At the rev-vdW-DF2 level, Cu4(O2CCF3)4(s) (type: molecular crystal, space group: P21/c, Z (primitive): 4, model: ordered (actual crystal disordered)) shows a mean Cu-O bond length of 1.882 Å, a mean bridged Cu-Cu distance of 2.672 Å, a shortest intermolecular F-C contact of 2.68 Å, a shortest intermolecular F-O contact of 2.77 Å, a shortest intermolecular O-O contact of 2.93 Å and a shortest intermolecular Cu-Cu contact of 3.30 Å.